Task: estimate the RPBE//r2SCAN+rVV10 result for the reaction HBr(g) → HBr(surface, split or whole) on HBr-modified α-Al2O3(1-102) (0.8 molecules/nm² adsorbed on the bare surface) (cell area 1.22 nm²) (remark: not checked against measurements).
Answer: average ΔE of reaction over the coverage range from zero to the present coverage -1.41 eV

Task: estimate the RPBE//r2SCAN+rVV10 result for the reaction H(surface) + 1/2 F2(g) → F(surface) + 1/2 H2(g) on Ge(111):H, one H on each top Ge atom, after substituting F for 2.4 H per nm² (cell area 1.25 nm²) (remark: r2SCAN+rVV10 missed its lab check on metals).
Answer: average ΔE of reaction over the coverage range from zero to the present coverage -3.01 eV

Task: estimate the r2SCAN+rVV10 result for the reaction HF(g) → F(surface) + 1/2 H2(g) on rhodium (100) surface, bare before adsorption, with 27.9 × 10¹⁴ F atoms/cm² adsorbed (cell area 1.15 nm²) (remark: this method missed its lab check; a rebuilt layer, which a real surface needn't reach; its electronic state is in doubt; r2SCAN+rVV10's magnetism here may be an artefact).
Answer: average ΔE of reaction over the coverage range from zero to the present coverage 0.35 eV

Task: estimate the rev-vdW-DF2//r2SCAN+rVV10 result for the reaction O(g) → O(surface) on silver (111) surface, bare before adsorption, with 6.9 × 10¹⁴ O atoms/cm² adsorbed (cell area 0.86 nm²) (remark: r2SCAN+rVV10 missed its lab check; a rebuilt layer, which a real surface needn't reach).
Answer: average ΔE of reaction over the coverage range from zero to the present coverage -3.58 eV

Q: What does rev-vdW-DF2//r2SCAN+rVV10 give for the reaction HCl(g) → HCl(surface, split or whole) on GaN(0001) (0.75 ML OH and 0.25 ML H2O filling the Ga top sites) + 7.6 HCl adsorbed per nm² (cell area 1.05 nm²) (remark: not checked against measurements; a rebuilt layer, which a real surface needn't reach; the polar slab has an unscreened field; the starting surface has a lower form)?
A: The average ΔE of reaction over the coverage range from zero to the present coverage is -1.19 eV and the interval-averaged reaction energy (coverage from 5.7/nm² to the current coverage) is -0.91 eV.

Q: What does RPBE//r2SCAN+rVV10 give for the reaction 1/2 O2(g) → O(surface) on O adsorbed on clean cubic TaN(100), coverage 15.6 nm⁻² (cell area 0.77 nm²) (remark: not checked against measurements; a rebuilt layer, which a real surface needn't reach; r2SCAN+rVV10's magnetism here may be an artefact; the slab may be too thin; the starting surface has a lower form)?
A: The average ΔE of reaction over the coverage range from zero to the present coverage is -3.66 eV and the interval-averaged reaction energy (coverage from 10.4/nm² to the current coverage) is -3.02 eV.

Q: What does rev-vdW-DF2//r2SCAN+rVV10 give for the reaction F(g) → F(surface) on tungsten (100) surface, bare before adsorption, with 2.5 × 10¹⁴ F atoms/cm² adsorbed (cell area 0.80 nm²) (remark: r2SCAN+rVV10 missed its lab check; r2SCAN+rVV10's magnetism here may be an artefact)?
A: The average ΔE of reaction over the coverage range from zero to the present coverage is -5.67 eV.

Q: What does RPBE//r2SCAN+rVV10 give for the reaction HBr(g) → Br(surface) + 1/2 H2(g) on rearranged form of bare C54-TiSi2(001), after adsorbing 3.8 Br per nm² (1.57 nm² cell) (remark: not checked against measurements; a rebuilt layer, which a real surface needn't reach)?
A: The average ΔE of reaction over the coverage range from zero to the present coverage is -1.44 eV.

Task: estimate the HSE06//r2SCAN+rVV10 result for the reaction 1/2 O2(g) → O(surface) on O-adsorbed GaAs(110) (θ = 2.2 O/nm², initially adsorbate-free surface) (cell area 1.35 nm²) (remark: r2SCAN+rVV10 missed its lab check on metals; a rebuilt layer, which a real surface needn't reach).
Answer: average ΔE of reaction over the coverage range from zero to the present coverage -2.36 eV and interval-averaged reaction energy (coverage from 0.7/nm² to the current coverage) -2.78 eV

Task: estimate the r2SCAN+rVV10 result for the reaction 1/2 F2(g) → F(surface) on 7.9 F per nm² adsorbed on Ir(111) bearing a (2×2) quarter-monolayer of O in fcc hollows (cell area 1.02 nm²) (remark: this method missed its lab check; a rebuilt layer, which a real surface needn't reach).
Answer: average ΔE of reaction over the coverage range from zero to the present coverage -2.43 eV and interval-averaged reaction energy (coverage from 3.9/nm² to the current coverage) -2.14 eV

Task: estimate the HSE06//r2SCAN+rVV10 result for the reaction HF(g) → HF(surface, split or whole) on H-terminated 4H-SiC(000-1) (one H per top C atom) after adsorption of 6.1 HF per nm² (cell area 0.98 nm²) (remark: r2SCAN+rVV10 missed its lab check on metals; a rebuilt layer, which a real surface needn't reach; on the hexagonally stacked one of this polytype's two terraces).
Answer: average ΔE of reaction over the coverage range from zero to the present coverage -1.05 eV and interval-averaged reaction energy (coverage from 4.1/nm² to the current coverage) -1.21 eV

Q: What does RPBE//r2SCAN+rVV10 give for the reaction H(g) → H(surface) on initially bare NbN(100), after adsorbing 2.6 H per nm² (0.78 nm² cell) (remark: not checked against measurements)?
A: The average ΔE of reaction over the coverage range from zero to the present coverage is -2.13 eV.

Task: estimate the RPBE//r2SCAN+rVV10 result for the reaction I(g) → I(surface) on I-adsorbed ZrN(100) (θ = 4.8 I/nm², initially adsorbate-free surface) (cell area 0.84 nm²) (remark: not checked against measurements).
Answer: average ΔE of reaction over the coverage range from zero to the present coverage -2.73 eV